intermetallic MoAu$_4$ (space group I4/m) by PBEsol => ΔH$_f$ 0.25 eV/atom
tin carbide Sn$_9$C$_7$ (space group P3m1) by rev-vdW-DF2 => ΔH$_f$ 0.99 eV/atom
intermetallic Mo$_3$IrPtAl$_3$ (space group P3), 58% unlike-species pairs, P3 ordering by r²SCAN => ΔH$_f$ -0.27 eV/atom
strontium sulfide SrS$_3$ (space group P-42$_1$m) by LDA (remark: doubtful: it includes the strain energy of another functional's geometry) => ΔH$_f$ -1.22 eV/atom
Lu4PAsSb2 (space group P2/m) by vdW-DF-C09 (remark: doubtful: it includes the strain energy of another functional's geometry) => ΔH$_f$ -1.28 eV/atom
calcium tungsten indium oxide Ca$_2$WInO$_6$ (space group Fm-3m) by PBEsol => ΔH$_f$ -2.27 eV/atom
tantalum tin selenide TaSn$_3$Se$_8$ (space group P-3m1) by LDA (remark: doubtful: it includes the strain energy of another functional's geometry) => ΔH$_f$ -0.43 eV/atom
EuPt4Ag (space group F-43m) by HSE06 (remark: not the ground state) => ΔH$_f$ -0.60 eV/atom
iron arsenide Fe$_3$As (space group Pm-3n) by MACE-MPA-0 (machine-learned potential) => ΔH$_f$ -0.02 eV/atom
NaLi$_3$ZrSe$_2$S$_2$ (space group Cmm2) by r²SCAN+SOC => ΔH$_f$ -1.47 eV/atom
titanium sulfide Ti$_3$S (space group P6$_3$22) by r²SCAN => ΔH$_f$ -0.70 eV/atom
titanium tin tantalum sulfide TiSnTaS$_6$ (space group R3) by HSE06+D3(BJ) => ΔH$_f$ -1.08 eV/atom
intermetallic BaMg$_6$Ag$_2$Au$_2$ (space group Amm2) by TM (remark: doubtful: it includes the strain energy of another functional's geometry) => ΔH$_f$ -0.27 eV/atom
intermetallic MnIrCoAl (space group P4$_2$22) by SevenNet-0 (machine-learned potential) => ΔH$_f$ -0.45 eV/atom
intermetallic CsKCa$_2$Bi$_2$ (space group P4mm) by LDA+SOC => ΔH$_f$ -0.76 eV/atom
scandium titanium vanadium oxide ScTi$_2$VO$_6$ (space group R3), 88% unlike-species pairs, R3 ordering by r²SCAN => ΔH$_f$ -3.23 eV/atom
Ga$_5$AlN$_3$Sb$_3$ (space group Cm) by LDA (remark: doubtful: it includes the strain energy of another functional's geometry) => ΔH$_f$ -0.38 eV/atom
cesium rubidium gallium hydride Cs$_3$RbGa$_4$H$_4$ (space group Pm) by LDA (remark: doubtful: it includes the strain energy of another functional's geometry) => ΔH$_f$ -0.22 eV/atom
IO4Sb2Yb (space group P4/mmm) by r²SCAN => ΔH$_f$ -1.92 eV/atom
cobalt chromium tin oxide CoCr$_2$SnO$_6$ (space group R3) by PBEsol => ΔH$_f$ -1.62 eV/atom
Sn$_6$GeSi$_5$ (space group P3m1) by optB88-vdW (remark: doubtful: it includes the strain energy of another functional's geometry) => ΔH$_f$ 0.17 eV/atom
CH$_6$F$_6$N$_3$P (space group R-3m) by rVV10 => ΔH$_f$ -1.36 eV/atom
intermetallic Zr$_2$PdAu$_3$ (space group P4mm) by mBEEF (remark: doubtful: it includes the strain energy of another functional's geometry) => ΔH$_f$ -0.83 eV/atom
In$_3$PAs$_2$ (space group Pm), 50% unlike-species pairs, Pm ordering by HSE06 => ΔH$_f$ -0.35 eV/atom